Computed values

Formula; Symmetry; Case; Theory; Remark; Result
HfZr2NbZn8; Cm; -; r²SCAN; -; density of states within about 0.4 eV of the Fermi level 0.861 states/eV per atom
Co2VMg; No. 123; -; PET-OMat-S (machine-learned potential); without LO-TO splitting; top optical phonon 297 cm-1
Hg3BeS4; No. 121; -; N12; -; mean electron mass 0.10 m_e
Al6Cu3Co; No. 156; (11-20) facet, film thickness 4.1 Å; r2SCAN+rVV10; -; density of states within about 0.2 eV of the Fermi level 0.521 states/eV per atom
AlGaNbTi; No. 47; -; r²SCAN; -; "lattice constant a 3.906 Å; lattice constant b 4.009 Å; lattice constant c 4.088 Å"
BaS3; Aea2; (100) surface, 10.3 Å film; HISS+SOC; doubtful: it includes the strain energy of another functional's geometry; surface energy 0.27 J/m2
TlK; No. 64; V_{K}[0] (next to 4 K and 6 Tl), 24-atom supercell; TM; -; "net spin moment of the cell 0.938 μB; largest spin moment on one atom 0.040 μB"
CoMoTa2; No. 123; (110) facet, film thickness 4.5 Å; r²SCAN; -; calculated band gap 0.00 eV